Calculated properties

SrBe₃O₄ [P-62c], v_O center by the study of a defect (r²SCAN, against HSE06's band edges) => formation energy of the defect with the Fermi level at mid-gap, under growth conditions that favour it -0.44 eV
PtSiS [P2₁], v_S center by the study of a defect (r²SCAN, against HSE06's band edges) => formation energy of the defect with the Fermi level at mid-gap, under growth conditions that favour it 2.34 eV
K₂BeP₂ [Cmc2₁], v_P center by the study of a defect (r²SCAN+rVV10, against HSE06's band edges) => formation energy of the defect with the Fermi level at mid-gap, under growth conditions that favour it 2.37 eV
KCdAs [P4/nmm], v_K center by the study of a defect (r²SCAN+rVV10, against HSE06's band edges) => formation energy of the defect with the Fermi level at mid-gap, under growth conditions that favour it 0.33 eV